DFT results

Compound, System, Theory, Remark, "E_TS(covered) − E_TS(clean), both relative to the gas phase [eV]"
reaction Ir(C2H4)2(acac)* → Ir(C2H4)(acac)* + C2H4* on Ir(211) precovered with 4.4 Al per nm², "1.82 nm² cell, acac: acetylacetonate", RPBE//rev-vdW-DF2, DFT didn't follow the whole path; the clean surface's value is doubtful; it binds differently on the clean surface, 0.22
reaction Mo(N(CH3)2)4* + O* → Mo(CH3NCH2)(N(CH3)2)3* + OH* on Mo(110) precovered with 9.1 O per nm², 1.75 nm² cell, r2SCAN+rVV10//rev-vdW-DF2, the same calculation in rev-vdW-DF2 missed its lab check on clean surfaces' barriers; the clean surface's cell may differ in width, 0.98
reaction RhCp(CO)2* + O* → RhCp(CO)* + CO2* on Rh(111) precovered with 10.2 O per nm², 1.57 nm² cell, r2SCAN+rVV10//rev-vdW-DF2, the same calculation in rev-vdW-DF2 missed its lab check on clean surfaces' barriers; the slab's lower magnetic state isn't used; the clean surface's cell may differ in width, 1.31
reaction Ru(tmm)(CO)3* → Ru(CO)3* + tmm* on Ru(0001) precovered with 1.9 tmm per nm², "1.59 nm² cell, tmm: trimethylenemethane", r2SCAN+rVV10//rev-vdW-DF2, the same calculation in rev-vdW-DF2 missed its lab check on clean surfaces' barriers; DFT didn't follow the whole path; the clean surface's value is doubtful; it binds differently on the clean surface, 1.08
the reaction Cu(hfac)2* → Cu(CF3C(O)CC(CF3)O)(hfac)* + H* on Al-terminated θ-CuAl2(001) precovered with 3.8 CH3 per nm², "1.83 nm² cell, hfac: hexafluoroacetylacetonate", r2SCAN+rVV10//rev-vdW-DF2, the same calculation in rev-vdW-DF2 missed its lab check on clean surfaces' barriers; the surface itself rearranges; the search may have missed a lower arrangement of the layer; it binds differently on the clean surface, 0.27
"SiH3CH3(ads) → SiH2CH3(ads) + H(ads) on MoSi2(112) (tetragonal, Si termination, F precoverage 14.5 nm⁻²)", 1.24 nm² cell, RPBE//rev-vdW-DF2, "the layer has a lower arrangement that the search missed; the surface itself rearranges; the layer rearranges into a higher form than its reference, and a lower one may exist; may include a further rebuilding of the surface; it binds differently on the clean surface", 0.98